DFT results

DFT (r2SCAN) run on SnCd2S2Se in P3m1 finished: length of lattice vector a = 3.998 Å, c-axis lattice parameter = 9.780 Å
PET-OMat-S (machine-learned potential) run on Co5V4Sb5 in I-4, Mo_V, 1 in 8 finished: energy of substitution = 0.69 eV